magnesium manganese oxide (MgMn2O8), Re dopant on a Mn site (Re_Mn) in a sheet, on 1 of 6 sublattice sites by PBEsol+U (remark: doubtful) -> CBM depth below vacuum 6.38 eV
orthorhombic intermetallic AuAg2 (Immm), (100) face, film thickness 7.1 Å by r2SCAN (remark: doubtful) -> electronic density of states near the Fermi level (within about 0.2 eV) 0.375 states/eV per atom
rubidium beryllium phosphide (Rb4BeP2), (11-20) film, thickness ≈ 9 Å, indices referred to the ordered cell, Sn substituted for the outermost Be by r2SCAN -> calculated smallest direct gap 0.423 eV
monoclinic YAgTeSe (P2/m) by r2SCAN -> atomic volume 26.9 Å^3/atom
trigonal yttrium scandium iridium telluride (Y3Sc3IrTe2) (P31m), neutral vacancy on the Sc sublattice (V_Sc), 27-atom supercell, elemental reference states by BLYP (remark: doubtful: it includes the strain energy of another functional's geometry) -> energy of formation 0.86 eV
D019 WCo3 (P63/mmc), Ag substituting for W, 1 in 6 by r2SCAN -> electronic density of states near the Fermi level (within about 0.4 eV) 0.765 states/eV per atom, spin polarisation in the vicinity of the Fermi level -33.07 %, total spin moment per cell 14.91 μB, largest local magnetic moment (spin contribution) 1.319 μB
FeNi6 (I4/mmm), (100) surface, 4.9 Å film by r2SCAN -> magnetic moment per atom 1.11 μ_B/atom
La3FeAl3Si2 (P-62m), (10-10) surface, 18.3 Å film by PBEsol -> electronic density of states near the Fermi level (within about 0.2 eV) 0.555 states/eV per atom